Q: What does r2SCAN meta-GGA give for the (011) face of PaTaC₂ in Pnma?
A: The electron work function is 2.56 eV.

Task: estimate the r2SCAN meta-GGA result for the (110) face of Co₅Al₄Si in P4/mmm.
Answer: electron work function 4.97 eV

Q: What does r2SCAN meta-GGA give for the (20-21) face of CuBe₃ in P6₃/mmc?
A: The electron work function is 5.04 eV.

Task: estimate the r2SCAN meta-GGA result for the (211) face of pyrochlore Lu₂Ge₂O₇.
Answer: electron work function 5.32 eV

Task: estimate the r2SCAN meta-GGA result for the (201) surface of Zr2NbSi2 in P4/mbm.
Answer: electron work function 4.14 eV

Q: What does r2SCAN meta-GGA give for the (201) face of Pr₃Sm₂Ge₃ in P4/m?
A: The electron work function is 2.79 eV.

Q: What does r2SCAN meta-GGA give for the (11-22) face of MnNi₅Ge₃ in P6₃/mcm?
A: The electron work function is 4.65 eV.

Task: estimate the r2SCAN meta-GGA result for the (11-20) face of Ti₂Co₃Si in P6₃/mmc.
Answer: electron work function 4.37 eV

Task: estimate the r2SCAN+rVV10 result for the (001) surface of Bi4Cu4O4S5 in P2/m.
Answer: electron work function 6.16 eV

Task: estimate the r2SCAN meta-GGA result for the (111) surface of ThGe2 in Cmcm.
Answer: electron work function 3.48 eV

Q: What does r2SCAN meta-GGA give for the (001) face of Er₅Pd₂Cu₂ in I4/mmm?
A: The electron work function is 3.47 eV.

Q: What does r2SCAN meta-GGA give for the (110) face of Ni₂CuSi in Fm-3m (no spin)?
A: The electron work function is 5.04 eV.

Q: What does r2SCAN meta-GGA give for the (011) face of CoNiSi₂ in P2₁/m (no spin)?
A: The electron work function is 4.55 eV.

Q: What does r2SCAN meta-GGA give for the (111) surface of CaPb3 in Pm-3m?
A: The electron work function is 3.58 eV.

Task: estimate the r2SCAN meta-GGA result for the (110) face of SrNiGa₂Ge in I4mm (no spin).
Answer: electron work function 3.77 eV

Q: What does r2SCAN meta-GGA give for the (101) surface of NaFePt2 in Pnma?
A: The electron work function is 3.25 eV.

Task: estimate the r2SCAN meta-GGA result for the (110) surface of BeZnGe2As4 in P-42c.
Answer: electron work function 5.24 eV

Task: estimate the r2SCAN+rVV10 result for the (101) face of Sc₆Cu₂O in P2₁/c.
Answer: electron work function 3.69 eV

Q: What does r2SCAN meta-GGA give for the (120) face of Ti₉O₂N₈ in P-1?
A: The electron work function is 2.83 eV.

Task: estimate the r2SCAN meta-GGA result for the (331) face of VMnCo₂ in Fm-3m.
Answer: electron work function 4.08 eV

Task: estimate the DFT (PBEsol) result for the (130) face of HfZn in Cmcm.
Answer: electron work function 4.26 eV

Q: What does DFT (PBEsol) give for the (100) face of Pt₄Si₃As in P2₁?
A: The electron work function is 4.77 eV.

Q: What does r2SCAN meta-GGA give for the (110) face of ScHfCN in P4/nmm?
A: The electron work function is 3.57 eV.

Task: estimate the r2SCAN meta-GGA result for the (11-20) surface of WNiP8 in P-31c (no spin).
Answer: electron work function 4.95 eV